r²SCAN with HSE06 band edges gives an Al vacancy defect (VAl) in Al₆C₃N₂ (No. 166) (6c site at fractional coordinates (0, 0, 0.31), growth optimized for forming this defect) (remark: further charges may be stable) a ΔEf(q = -3) with the Fermi energy at the VBM of 2.15 eV.